{"formula": "LiBiZnF₆", "sg": "P3̄1c", "xc": "r2SCAN", "energy above hull [meV/atom]": 21, "cohesive energy [eV/atom]": 3.89, "density [g/cm³]": 5.68, "formation energy with spin-orbit coupling [eV/atom]": -2.641}
{"formula": "MgAg6Ga2", "sg": "C2/m", "xc": "r2SCAN", "remark": "metallic, and in good metals electrons carry most of the heat", "bulk over shear modulus": 4.41, "longitudinal sound speed [km/s]": 3.66, "transverse sound speed [km/s]": 1.53, "mean sound speed [km/s]": 1.73, "Debye temperature [K]": 199, "minimum lattice thermal conductivity [W/(m K)]": 0.56}
{"formula": "Pd4Pt3Au2", "sg": "C2/m", "xc": "r2SCAN", "mean Bader basin volume (Pd) [Å³]": 14.6, "mean Bader basin volume (Pt) [Å³]": 16.8, "mean Bader basin volume (Au) [Å³]": 16.1}
{"formula": "KSO₃Cl (potassium chlorosulfate)", "sg": "Pnma", "xc": "r2SCAN", "field gradient Vzz (K) [×10²¹ V/m²]": -1.28, "field gradient's asymmetry (K)": 0.75, "quadrupole coupling size (K) [MHz]": 1.86, "highest NQR line (K) [MHz]": 1.02, "field gradient Vzz (S) [×10²¹ V/m²]": 7.09, "field gradient's asymmetry (S)": 0.08}
{"formula": "A-site-ordered spinel CuInCr₄Se₈", "xc": "r2SCAN", "field gradient Vzz (Cu) [×10²¹ V/m²]": 0.00, "field gradient Vzz (In) [×10²¹ V/m²]": 0.00, "field gradient Vzz (Cr) [×10²¹ V/m²]": -1.09, "field gradient's asymmetry (Cr)": 0.00, "quadrupole coupling size (Cr) [MHz]": 3.96, "highest NQR line (Cr) [MHz]": 1.98}
{"formula": "Sr5Fe4WO15", "sg": "C2/m", "xc": "r2SCAN+U", "bulk over shear modulus": 1.88, "longitudinal sound speed [km/s]": 6.77, "transverse sound speed [km/s]": 3.78, "mean sound speed [km/s]": 4.21, "Debye temperature [K]": 548, "minimum lattice thermal conductivity [W/(m K)]": 1.5}
{"formula": "Ca₃Pt₈Ga", "sg": "R3m", "xc": "r2SCAN", "mean Bader basin volume (Ca) [Å³]": 12.6, "mean Bader basin volume (Pt) [Å³]": 20.8, "mean Bader basin volume (Ga) [Å³]": 16.9}
{"formula": "Pd₆AuSn", "sg": "P4/mmm", "xc": "r2SCAN", "elastic constant (C11) [GPa]": 196, "elastic constant (C12) [GPa]": 156, "elastic constant (C13) [GPa]": 159, "elastic constant (C33) [GPa]": 204, "elastic constant (C44) [GPa]": 70.7, "elastic constant (C66) [GPa]": 51.8}
{"formula": "KEu(NH₂)₃", "sg": "P2₁/c", "xc": "r2SCAN", "site moments (Eu) [μB]": 6.68}
{"formula": "CeB₁₂H₁₂", "sg": "P31c", "xc": "HSE06", "calculated band gap [eV]": 1.09}
{"formula": "Sr2YPaAs4", "sg": "P2/m", "xc": "r2SCAN+rVV10", "hole mass (at 10° from [101]) [m_e]": 0.25, "hole mass (along b) [m_e]": 0.56, "hole mass (at 9° from [10−1]) [m_e]": 3.0}
{"formula": "PdGe₃Te₄", "sg": "Imm2", "xc": "r2SCAN+rVV10", "nearest neighbours (Pd–Te) [Å]": 2.76, "nearest neighbours (Ge–Te) [Å]": 2.77}
{"formula": "TaNb₂Au", "sg": "Cmmm", "xc": "r2SCAN", "states at the Fermi level per eV per atom of its element (Ta 5d)": 0.67, "states at the Fermi level per eV per atom of its element (Nb 4d)": 0.67, "states at the Fermi level per eV per atom of its element (Au 5d)": 0.13}
{"formula": "RaHf(BO₃)₂", "sg": "R3̄c", "xc": "r2SCAN", "quadrupole coupling size (O) [MHz]": 3.53, "highest NQR line (O) [MHz]": 0.947}
{"formula": "Cu₂Au₂Ge", "sg": "C2/m", "xc": "r2SCAN", "plasma frequency [eV]": 6.69, "rms Fermi velocity [×10⁵ m/s]": 10.1, "resistivity times mean free path [×10⁻¹⁶ Ω m²]": 12.2, "lowest plasma frequency [eV]": 5.36, "highest plasma frequency [eV]": 7.47, "resistivity times mean free path along best axis [×10⁻¹⁶ Ω m²]": 10.3}
{"formula": "Ni₃MnCr₂(PO₄)₆", "sg": "R3", "xc": "r2SCAN+U", "magnetisation [T]": 0.028}
{"formula": "Na₂CeSnCl₈", "sg": "P2/m", "xc": "r2SCAN+rVV10", "field gradient Vzz (Na) [×10²¹ V/m²]": 0.46, "field gradient's asymmetry (Na)": 0.50, "quadrupole coupling size (Na) [MHz]": 1.17, "highest NQR line (Na) [MHz]": 0.608, "field gradient Vzz (Sn) [×10²¹ V/m²]": -10.3, "field gradient's asymmetry (Sn)": 0.30}
{"formula": "Hf₂MoNi", "sg": "Fm3̄m", "xc": "r2SCAN", "interband ε2 (0.5 eV)": 85, "interband ε2 (0.75 eV)": 74, "interband ε2 (1 eV)": 72, "interband ε2 (1.25 eV)": 48, "interband ε2 (1.5 eV)": 33, "interband ε2 (2 eV)": 18}
{"formula": "Na₂ZnSiO₄ (sodium zinc orthosilicate)", "sg": "Pna2₁", "xc": "r2SCAN", "field gradient Vzz (Zn) [×10²¹ V/m²]": -1.52, "field gradient's asymmetry (Zn)": 0.63, "quadrupole coupling size (Zn) [MHz]": 4.47, "highest NQR line (Zn) [MHz]": 1.26, "field gradient Vzz (Si) [×10²¹ V/m²]": -0.43, "field gradient's asymmetry (Si)": 0.59}
{"formula": "SrZnPuO5", "sg": "C2/c", "xc": "r2SCAN+U", "sizes of spin moments (with spin-orbit coupling, Pu) [μB]": 1.87}
{"formula": "Sr₄Pd₅P₅", "sg": "Cmcm", "xc": "r2SCAN", "mean interband ε2 from 800 to 2500 nm": 18}
{"formula": "CrFeAlB₂", "sg": "Amm2", "xc": "r2SCAN", "plasma frequency [eV]": 1.30, "rms Fermi velocity [×10⁵ m/s]": 2.11, "resistivity times mean free path [×10⁻¹⁶ Ω m²]": 70.3, "lowest plasma frequency [eV]": 1.19, "highest plasma frequency [eV]": 1.42, "resistivity times mean free path along best axis [×10⁻¹⁶ Ω m²]": 63.1}
{"formula": "Sr₂Pt₃ZnGa₄", "sg": "P4̄m2", "xc": "r2SCAN", "nearest neighbours (Pt–Ga) [Å]": 2.54, "nearest neighbours (Zn–Ga) [Å]": 2.56, "nearest neighbours (Sr–Ga) [Å]": 3.34}
{"formula": "Pu3Cl3F5", "sg": "P-62m", "xc": "r2SCAN+U", "volume [Å³ per atom]": 23.6}
{"formula": "TaVPt₂", "sg": "Cmmm", "xc": "r2SCAN", "largest spin moment within a sphere [μB]": 1.61}
{"formula": "Cs₃Pb₂NpS₆", "sg": "C2/m", "xc": "r2SCAN+rVV10", "energy above hull [meV/atom]": 10, "cohesive energy [eV/atom]": 3.95, "density [g/cm³]": 5.62, "formation energy with spin-orbit coupling [eV/atom]": -1.251}
{"formula": "Ni₂FeSnO₆", "sg": "R3", "xc": "r2SCAN+U", "site moments (Fe) [μB]": 3.97}
{"formula": "CaEuPb₂", "sg": "P4/mmm", "xc": "r2SCAN", "plasma frequency [eV]": 4.49, "rms Fermi velocity [×10⁵ m/s]": 7.68, "resistivity times mean free path [×10⁻¹⁶ Ω m²]": 20.5, "lowest plasma frequency [eV]": 1.90, "highest plasma frequency [eV]": 5.33, "resistivity times mean free path along best axis [×10⁻¹⁶ Ω m²]": 15.3}
{"formula": "Sr₂CuGe", "sg": "P2₁/m", "xc": "r2SCAN", "mean Bader basin volume (Sr) [Å³]": 23.4, "mean Bader basin volume (Cu) [Å³]": 30.9, "mean Bader basin volume (Ge) [Å³]": 39.1}
{"formula": "BaPd₄BiP₂", "sg": "P4/mmm", "xc": "r2SCAN", "colour CIELAB (L*)": 77, "colour CIELAB (a*)": 8, "colour CIELAB (b*)": 12, "colour CIELAB (C*)": 14}
{"formula": "Ba₄Bi₂O", "sg": "P2₁/m", "xc": "r2SCAN+rVV10", "electron effective mass [electron masses]": 0.28}
{"formula": "RbCO2N4", "sg": "C2/c", "xc": "r2SCAN", "nearest neighbours (O–N) [Å]": 1.25, "nearest neighbours (N–N) [Å]": 1.31, "nearest neighbours (C–N) [Å]": 1.35, "nearest neighbours (Rb–O) [Å]": 2.85}